compound, space group, system, theory, remark, result
tungsten disilicide (WSi2), "I4/mmm, #139", F at an interstitial site, PBEsol, not checked against measurements, "formation energy above that of the most favorable F site, at the W-rich extreme where the formation energy of a native defect falls to zero 3.94 eV; formation energy above that of the most favorable F site, at the Si-rich extreme where the formation energy of a native defect falls to zero 4.52 eV; defect formation energy relative to the lowest-energy F site, with chemical potentials halfway between their extremes 2.63 eV"
perovskite SrTiO3 with 1 Zn for Ti and 2 Nb for Ti in 8 formula units, -, "lowest arrangement found, stress-free, space group P1, pseudocubic axes a ≤ b ≤ c", PBEsol on r²SCAN+rVV10 geometries, not checked against measurements; functionals give different space groups, ⟨Z*_aa⟩ of O -3.02 e; mean O BEC along b -3.02 e; mean Born effective charge Z*_cc of O -3.00 e
C, Fd-3m, "interstitial Mo, neutral, 1e20 defects/cm³", HSE06 (partly with r²SCAN force constants) + T-matrix and Boltzmann transport, "the same calculation in r2SCAN missed its lab check; from a small supercell, whose images affect the defect strongly", phonon heat conductivity at a temperature of 200 K 700 W/(m K); phonon heat conductivity at a temperature of 400 K 396 W/(m K); phonon heat conductivity at a temperature of 600 K 360 W/(m K)
α-germanium selenide, "Pnma, #62", C at an interstitial site, r²SCAN+rVV10, -, carbon Bader net charge at a total defect charge of +2 -1.02 e; carbon Bader net charge at a total defect charge of +1 -1.07 e; carbon Bader net charge at a total defect charge of 0 -1.14 e; carbon Bader net charge at a total defect charge of -1 -1.17 e; carbon Bader net charge at a total defect charge of -2 -1.22 e
Si(100)-(2×1) passivated with one H per dimer atom (two per dimer), -, "etch step Cl2(g) → Cl (on a further Si) + Cl (on the site's own Si and its neighbour Si), with the surface's Si-Si (the named bond) parted (the first reaction of Cl2 near the Si-Si dimer bond of (*Si)2(*SiH)SiCl), 1.18 nm² cell", transition-state theory on HSE06-D3(BJ)//r²SCAN+rVV10, r2SCAN+rVV10 missed its lab check on barriers; another bond may react more easily, "log10 of the rate in s⁻¹ at which a free site reacts over the barrier with the gas at 1 Torr, 25 °C -2.8; log10 of the rate in s⁻¹ at which a free site reacts over the barrier with the gas at 1 Torr, 250 °C -0.4; log10 of the rate in s⁻¹ at which a free site reacts over the barrier with the gas at 1 Torr, 600 °C 1.0; common logarithm of the elementary-step rate constant in s⁻¹ at 25 °C, referenced to the adsorbed state 2.5; common logarithm of the elementary-step rate constant in s⁻¹ at 250 °C, referenced to the adsorbed state 6.7; common logarithm of the elementary-step rate constant in s⁻¹ at 600 °C, referenced to the adsorbed state 8.9"
bare TiN(100) surface, -, "reaction [C6H6N]* + WCl5 → Cl* + [C6H6N]WCl4 at a full inhibitor layer of aniline (bound by aniline → C6H6N* + ½ H2; 4.5 per nm²), 1.78 nm² cell", optB88-vdW//r²SCAN+rVV10, "not checked against measurements; an inhibitor lifts off the surface, over an unknown barrier; from a constrained structure, not a true saddle", energy of the transition state with respect to the separated reactants -1.49 eV
clean Mo(110), -, "MoO2Cl2 adsorbed on a full inhibitor layer of ethanethiol (bound by EtSH → C2H5S* + ½ H2; 5.9 per nm²), 1.54 nm² cell", transition-state theory on r²SCAN+rVV10, "not checked against measurements; it binds more strongly between the inhibitors; the adsorbed precursor is ionized, so this holds only at about one per cell; with estimated vibrations", "Arrhenius activation energy E_a,des for desorption of the intact molecule, T = 400 °C 1.11 eV; log10 of the pre-exponential for desorption of the adsorbed molecule without reaction, in s⁻¹, at 400 °C 16.4; lg(k_des/s⁻¹), molecular desorption, T = 250 °C 5.7; lg(k_des/s⁻¹), molecular desorption, T = 400 °C 8.1; lg(k_des/s⁻¹), molecular desorption, T = 550 °C 9.6"
a-HfO2 with an OH site density of 6.7 sites/nm², -, "reaction O-[C4H12NSi]* + HfCpCl3 → O-Hf(C5H5)Cl2* + [C4H12NSi]Cl (HfCpCl3 = trichloro(cyclopentadienyl)hafnium) at a full inhibitor layer of bis(dimethylamino)dimethylsilane (bound by SiMe2(NMe2)2 + H* → SiC4H12N* + C2H7N; 1.7 per nm²), 1.19 nm² cell, gas at 10 Pa", transition-state theory on r²SCAN+rVV10, not checked against measurements; an unconfirmed saddle; one patch of a glass that a learned potential made; with estimated vibrations, log10(A / s⁻¹) for the reaction from the adsorbed state at 250 °C 12.0; log10(k/s⁻¹) from the adsorbed state at 250 °C -7.0
gaseous CoFCl2, -, name: dichlorofluorocobalt, CCSD(T)//ωB97X-D3(BJ), not checked against measurements, ionization energy without geometry relaxation 11.67 eV; adiabatic ionisation energy to the rearranged cation 10.99 eV; vertical EA 3.94 eV; adiabatic electron affinity E_ea 4.26 eV
"In-Ga-Zn oxide (amorphous, 2:1:1 metal atomic ratio)", -, "O atom (bonded to 2 In and 1 Ga; 3.05 Å from the defect) at interstitial H (charge -1; as H on metal; nearest metals In at 1.7 Å, Zn at 2.3 Å, Ga at 3.0 Å, In at 3.4 Å and In at 3.4 Å)", r²SCAN, "not checked against measurements; a learned potential made the glass; usually not the lowest form at this charge; without the cell's charged background, about 0.2 eV higher per unit of positive charge; with the core hole its sign may differ", "O 1s binding energy shift in the initial-state approximation, relative to the O mean in the pristine film -0.29 eV; initial-state oxygen 1s core-electron binding energy minus that of the same atom without the defect -0.10 eV"
reaction TaCp(CO)4(g) + 2 SiCl4(g) + 13/2 H2(g) → TaSi2(s) + 5/2 C2H4(g) + 4 CO(g) + 8 HCl(g), -, -, r²SCAN+rVV10//rev-vdW-DF2, "this method missed its lab check, putting depositions too far uphill", reaction energy (electronic) 8.84 eV; reaction Gibbs energy at 200 °C with all gaseous species at partial pressures of 1 bar 4.90 eV; reaction Gibbs energy at 300 °C with all gaseous species at partial pressures of 1 bar 4.05 eV; reaction Gibbs energy at 400 °C with all gaseous species at partial pressures of 1 bar 3.22 eV
elementary step CH3NH* + * → CH3N* + H* on Ir(111), -, -, rev-vdW-DF2, this method missed its lab check, "E_TS − E_IS, with the adsorbed reactant as initial state 0.90 eV"
hydrogen transfer to the surface (SiH2Cl2* → SiHCl2* + H*) on Si-terminated C54-TiSi2(111) with an initial Cl adatom density of 10.3 nm⁻², -, 1.36 nm² cell, RPBE//rev-vdW-DF2, "not checked against measurements; the surface itself rearranges; the layer rearranges into a lower form than its reference; an adsorbed state may be short-lived; the layer rearranges into a higher form than its reference, and a lower one may exist; the layer has a lower arrangement that the search missed; may include a further rebuilding of the surface", ΔE_rxn (species adsorbed separately) 0.79 eV
amorphous TiO2 surface of 4.1 OH/nm² carrying the O-MoOF3* product of the MoOF4 step O-H* + MoOF4 → O-MoOF3* + HF, -, "reaction MoOF3* + H2 → MoHF3(OH)*, 1.46 nm² cell", r²SCAN+rVV10, one patch of a glass that a learned potential made; the reference surface relaxed to a lower form, newly formed H-O bond length in the product 0.96 Å; newly formed Mo-H bond length in the product 1.67 Å
ferroelectric Pca21-phase Hf0.25Zr0.75O2 with uncompensated V_O (4.69% of O sites), -, "stress-free, one quasi-random Zr24Hf8O61 cell, single domain, axis 1 the long one and 3 along the polarization as counted from fluorite", r²SCAN, not checked against measurements, elastic stiffness constant C11 356 GPa; elastic stiffness constant C22 369 GPa; elastic stiffness constant C33 333 GPa; elastic stiffness constant C23 116 GPa; elastic stiffness constant C13 104 GPa; elastic stiffness constant C12 142 GPa
amorphous In-Zn oxide (In:Zn = 5:1), -, "O atom (bonded to 4 In; 2.92 Å from the defect) at an O vacancy holding two H (charge 0; as two H on metals; the missing O was bonded to 3 In; nearest metals In at 2.0 Å, In at 2.1 Å, In at 2.3 Å, In at 2.8 Å and In at 3.3 Å)", r²SCAN, not checked against measurements; a learned potential made the glass; with the core hole its sign may differ, "O 1s binding energy shift in the initial-state approximation, relative to the O mean in the pristine film -0.01 eV; initial-state oxygen 1s core-electron binding energy minus that of the same atom without the defect -0.09 eV"